Crystal	System	Method	Remark	Binding energy offset of the nickel 2p3/2 photoemission peak from the substrate's own peak [eV]
bare, unpassivated NiSi(010) (space group No. 62, Pnma setting, b shortest)	surface Ni atom (bonded to H and 4 Si, and to B of the adsorbate; 0.3 Å above the adsorbate-free surface's top heavy atom; one of 2 alike) beside intact adsorbed B2H6, adsorbed at an areal density of 0.89/nm²	PBEsol ΔSCF on r2SCAN+rVV10 geometries	its lab check passed, but had no case like this; the thin slab distorts; the surface is metastable, as it has a lower form; at best metastable, as a reacted form is lower; a bond of the surface opens	-0.70